DFT results

r2SCAN run on TaW2N5 [Pca21] finished: formation energy = -0.75 eV/atom
r²SCAN+rVV10 run on SnIrS4 [P2/m] finished: formation energy = -0.43 eV/atom
r2SCAN run on PdInF5 [P21/c] finished: formation energy = -2.16 eV/atom
r2SCAN run on Be17P7N3S2 [P321] finished: formation energy = -0.52 eV/atom
r2SCAN run on ordered FeGa1.5Al2.5 [P4/mmm] finished: formation energy = -0.02 eV/atom
r²SCAN+rVV10 run on ZrAg4As3 [Pm] finished: formation energy = -0.33 eV/atom
r2SCAN run on Li2MgHfO4 [I-4m2] finished: formation energy = -2.98 eV/atom
r2SCAN run on Mn3Fe3BAs2 [P-62m] finished: formation energy = -0.26 eV/atom
r2SCAN run on V4MnFe2 [I4/mmm] finished: formation energy = -0.12 eV/atom
r2SCAN run on Ni3Cu [Pm-3m] finished: formation energy = 0.05 eV/atom
r²SCAN+U+rVV10 run on CrC3O6 [R-3c] finished: formation energy = -1.48 eV/atom
r²SCAN+U run on FeScRuO5 [P21/c] finished: formation energy = -2.09 eV/atom
r2SCAN run on YGa3Ge [C2/m] finished: formation energy = -0.41 eV/atom
r²SCAN+rVV10 run on Bi2Ni2S5 [C2/m] finished: formation energy = -0.42 eV/atom
r2SCAN run on Co2Pd6B [Fm-3m] finished: formation energy = -0.08 eV/atom
r²SCAN+rVV10 run on LaSe2 [P4/nmm], treated as non-magnetic finished: formation energy = -2.01 eV/atom